HSE06 ΔSCF on r2SCAN+rVV10 geometries gives a surface Hf atom (bonded to 6 O, and to O of the adsorbate; 1.6 Å below the adsorbate-free surface's top heavy atom) beside the adsorbed product of the step O-H* + Hf(MeCp)2Me(OMe) → O-Hf(MeCp)Me(OMe)* + MeCpH on hydroxylated monoclinic HfO2(-111), with 2.3 terminal OH and 2.3 bridging OH per nm² (coverage 0.76 per nm²) (remark: its lab check passed, but had no case like this; the product may have lower forms; less sure for a transition metal in a compound) a Hf 4f7/2 BE shift from the substrate signal of 0.17 eV.